Computed values

optB88-vdW//rev-vdW-DF2 run on the reaction Al(CH3)Br* → AlBr* + CH3* on Al-terminated Al3Ta(110) (remark: the same calculation in rev-vdW-DF2 missed its lab check; the saddle has no imaginary mode on a rigid slab) finished: activation barrier from the adsorbed reactant = 0.72 eV